r2SCAN+rVV10 run on a-Al₂O₃ (7.2 OH/nm²), surface Al atom (bonded to 5 O, and to O of the adsorbate; 1.9 Å below the adsorbate-free surface's top heavy atom) beside intact adsorbed EtCOOH, coverage 0.90 per nm² (remark: one small patch, and a learned potential made the glass; the surface is metastable, as it has a lower form) finished: shortest bond length Al-O = 1.81 Å, longest bond length Al-O = 2.19 Å, bond length Al-O (to the adsorbate) = 1.90 Å